NaNb3Se6 (P-62m)
functional: r2SCAN+rVV10
remark: the magnetic order is undecided
largest atomic moment: 0.44 μB
magnetisation: 0.05 T
size of the spin polarisation at Fermi level: 48 %
lead of parallel spins over the best other order: 0.0 meV per magnetic atom

In3Cu3SiSe8 (P-4, tetragonal)
functional: r2SCAN+rVV10
formation energy: -0.53 eV/atom

Ca6Na2O7 (P-3m1, trigonal)
functional: r2SCAN
net magnetic moment: 0.00 μB/atom

CrRbCs2O4 (P2_1, monoclinic)
functional: r2SCAN+U
volume: 22.4 Å³/atom

Y2Ca2S5 (C2/m, monoclinic)
functional: PBE
formation energy: -2.09 eV/atom

Ga2ZnRbAs3 (Immm, orthorhombic)
functional: r2SCAN+rVV10
net magnetic moment: 0.00 μB/atom

Li4SiS4 (Pnma, orthorhombic)
functional: r2SCAN
net magnetic moment: 0.00 μB/atom

RhNb (P4/mmm, tetragonal)
functional: r2SCAN
formation energy: -0.45 eV/atom

PdCs7P2 (Cmcm, orthorhombic)
functional: r2SCAN
formation energy: -0.28 eV/atom

EuCO3 (R-3c, rhombohedral)
functional: r2SCAN
volume: 14.3 Å³/atom

CdCs4P2 (R-3m, rhombohedral)
functional: r2SCAN+rVV10
density: 3.79 g/cm³
energy above competing phases: -62 meV/atom
cohesive energy: 2.12 eV/atom

KTaO5Te (C2/m, monoclinic)
functional: r2SCAN
net magnetic moment: 0.00 μB/atom